{"compound": "Zr15N16 (zirconium nitride)", "space_group": "Im-3m", "method": "r2SCAN meta-GGA", "mean atomic volume [Å^3/atom]": 12.3}
{"compound": "Y2MoN3", "space_group": "C2/m", "method": "r2SCAN meta-GGA", "mean atomic volume [Å^3/atom]": 13.5}
{"compound": "RbFeSiO4", "space_group": "P21/c", "method": "r²SCAN+U", "mean atomic volume [Å^3/atom]": 16.1}
{"compound": "AgInCr4S8 (silver indium chromium sulfide)", "space_group": "F-43m", "method": "r2SCAN meta-GGA", "mean atomic volume [Å^3/atom]": 19.2}
{"compound": "LuAg3Br6 (lutetium silver bromide)", "space_group": "P2/c", "method": "r²SCAN+rVV10", "mean atomic volume [Å^3/atom]": 27.6}
{"compound": "KTlBiF6 (potassium thallium bismuth fluoride)", "space_group": "P31c", "method": "r2SCAN meta-GGA", "mean atomic volume [Å^3/atom]": 15.5}
{"compound": "Sr2DyOsO6 (strontium dysprosium osmium oxide)", "space_group": "C2/m", "method": "r2SCAN meta-GGA", "mean atomic volume [Å^3/atom]": 13.8}
{"compound": "Sn3GeTe4", "space_group": "Pm", "method": "r²SCAN+rVV10", "mean atomic volume [Å^3/atom]": 31.2}